Simulation summary

r2SCAN+rVV10 predicts that K2ReI2Br4 [C2/m] has a V_zz(Br) of 31.4 ×10²¹ V/m², a η of the EFG at Br of 0.02, an absolute value of eQV_zz/h at the bromine nucleus of 235 MHz and a highest nuclear quadrupole resonance frequency of bromine of 117 MHz.

r2SCAN predicts that Ta4SiSb2 [I4/mcm] has a V_zz(Ta) of 12.6 ×10²¹ V/m², a η of the EFG at Ta of 0.69, an absolute value of eQV_zz/h at the tantalum nucleus of 965 MHz, a highest nuclear quadrupole resonance frequency of tantalum of 196 MHz, a V_zz(Si) of 2.69 ×10²¹ V/m² and a η of the EFG at Si of 0.00.

r2SCAN gives Ca12Cu6Al [Im-3] a V_zz(Ca) of 1.49 ×10²¹ V/m², a η of the EFG at Ca of 0.39, an absolute value of eQV_zz/h at the calcium nucleus of 1.47 MHz, a highest nuclear quadrupole resonance frequency of calcium of 0.309 MHz, a V_zz(Cu) of 3.24 ×10²¹ V/m² and a η of the EFG at Cu of 0.03.

r2SCAN predicts that Sr5Zn4In [P4/mmm] has a V_zz(In) of -7.12 ×10²¹ V/m², a η of the EFG at In of 0.00, an absolute value of eQV_zz/h at the indium nucleus of 133 MHz and a highest nuclear quadrupole resonance frequency of indium of 22.2 MHz.